At the r2SCAN+SOC level, Au<sub>4</sub>Ca<sub>5</sub>Ge(110) surface (space group P4/mmm) (7.5 Å thick film) (remark: doubtful: it includes the strain energy of another functional's geometry) shows a surface energy γ of 0.7 J m-2.

According to LDA, Sn<sub>4</sub>MgTe<sub>5</sub> (space group I4/m) (remark: doubtful: the gap is so narrow that the bands may be crossed or inverted) has a theoretical VBM–CBM gap of 0.1 eV.

According to PBEsol, MoHfAs(10-10) surface (space group P-62m) (6.1 Å thick film) has a DOS within ~0.2 eV of E<sub>F</sub> of 0.729 states/eV per atom.

According to HSE06, Ti<sub>4</sub>HfC<sub>2</sub>N<sub>3</sub>(001) surface (space group C2/m) (4.8 Å thick film) has an E<sub>vac</sub> − E<sub>F</sub> of 3.9 eV.

According to r²SCAN, AuCo<sub>8</sub> (space group I4/mmm) has an elastic stiffness coefficient c<sub>13</sub> of 170.9 GPa, an elastic stiffness coefficient c<sub>33</sub> of 281.3 GPa, an elastic stiffness coefficient c<sub>44</sub> of 132.5 GPa, a largest atomic spin magnetic moment of 1.942 μB, a Poisson's ratio from the Hill-averaged bulk and shear moduli of 0.306 and a polycrystalline longitudinal sound velocity of 5.497 km/s.

According to HSE06, the (110) surface of HfZrMoZn (space group F-43m) (7.0 Å film) has a theoretical VBM–CBM gap of 0.0 eV.

According to HSE03, TaW2Mo2 (space group R-3m) has a DOS within ~0.2 eV of E<sub>F</sub> of 0.370 states/eV per atom.

At the LDA level, a sheet of TaNi2Te3 (space group P21/m) (1 layer) shows an E<sub>vac</sub> − E<sub>F</sub> of 4.7 eV.

At the MACE-MPA-0 (machine-learned potential) level, CoFeTaTi (space group F-43m) (remark: without LO-TO splitting) shows a maximum zone-center phonon frequency (no LO-TO splitting) of 234 cm^-1.

According to HSE06, the (001) surface of β-LiSn (space group I41/amd) (10.7 Å film) (remark: doubtful: it includes the strain energy of another functional's geometry) has a surface energy γ of 0.7 J m-2.

According to optB88-vdW, SnCd<sub>2</sub>SiAs<sub>4</sub> (space group I-42m) has a DOS within ~0.4 eV of E<sub>F</sub> of 0.162 states/eV per atom.

At the HSE06 level, AlGaCu<sub>2</sub>Se<sub>4</sub> (space group I-42m) shows a theoretical largest gap near E<sub>F</sub> of 1.381 eV and a theoretical energy gap between occupied and unoccupied states of 1.381 eV. When CuAl0.5Ga0.5Se2 (alloy) is measured, the band gap is 2.21 eV (single crystal, 10 K, from A exciton series, wavelength-modulated reflectivity).